Calculated properties

## diamond cubic Si (space group Fd3̄m), vanadium interstitial defect, q = +2, 3 unpaired spins
HSE06 (partly with r2SCAN force constants) + T-matrix results
remark: not checked against measurements; leaves out scattering by the defect's spin or reorientation
lowest resonant phonon-scattering frequency, sharp or broad, from the scattering phase shifts: 6.6 THz